Calculated properties

According to r2SCAN+rVV10, C30H20Cl2 in P-1 has a ΔHf of 0.02 eV atom⁻¹.
At the r2SCAN+rVV10 level, KSbTe₂S₆ in R3 shows a ΔHf of -0.29 eV atom⁻¹.
According to r²SCAN, V₄Fe₃Ru₂ in P3̄m1 has a ΔHf of -0.14 eV atom⁻¹.
According to r2SCAN+rVV10, Cd₃AsCl₃ in Pnma has a ΔHf of -0.96 eV atom⁻¹.
At the r2SCAN+rVV10 level, C14H20CuN10O8 in P-1 shows a ΔHf of -0.18 eV atom⁻¹.
According to r²SCAN, La₂ZnTi₃O₁₀ in I4̄m2 has a ΔHf of -3.29 eV atom⁻¹.
At the r²SCAN level, VFeCoRu in Pmmm shows a ΔHf of -0.14 eV atom⁻¹.
At the r²SCAN level, CsTlBeF₄ in P2₁/m shows a ΔHf of -2.96 eV atom⁻¹.